DFT results

| crystal | symmetry | theory | result |
|---|---|---|---|
| ReTl2Cl5F | I4mm, No. 107 | r2SCAN+rVV10 | average electron effective mass 7.10 m_0 |
| In2AgS4 | Fd-3m, No. 227 | r²SCAN | plasma frequency 2.00 eV; √⟨v_F²⟩ 1.89 ×10⁵ m/s; ρ·λ 25.4 ×10⁻¹⁶ Ω m² |
| HgKF6 | P-1, No. 2 | r²SCAN | electron effective mass mn* (density of states) 25 m_0; Nc at 300 K 3.2e+21 per cm³; gap to the next-higher conduction band in the same spin channel 0.11 eV; hole effective mass 4.2 m_0; density-of-states mass md* for holes 8.3 m_0; effective density of states for holes at T = 300 K 6.1e+20 per cm³ |
| LaNaBr4 | P2/c, No. 13 | r2SCAN+rVV10 | average Bader volume of Na 9.5 Å3; average Bader volume of La 22.1 Å3; average Bader volume of Br 42.0 Å3 |